DFT results

According to r²SCAN+SOC, Ag2InLa5 (I4/mcm, #140) has a density of states within about 0.4 eV of the Fermi level of 1.214 states/eV per atom. At the rMS-RPBEl level, Ca on the Mg site (next to 12 Mg) in AuMg7 (Fm-3m, #225) (on 1 of 56 sublattice sites) (remark: doubtful) shows a substitution energy of 0.59 eV. At the rMS-RPBEl level, a (0001)-oriented surface of Mg8Pt6Sc (R-3, #148) (10.8 Å thick) (remark: doubtful: it includes the strain energy of another functional's geometry) shows a surface energy of 0.90 J/m². According to optPBE-vdW, the neutral Mg self-interstitial in AuF5Mg (P-1, #2) (28-atom simulation cell, with respect to the elemental phases) (remark: doubtful: it includes the strain energy of another functional's geometry) has a defect formation energy of -5.41 eV.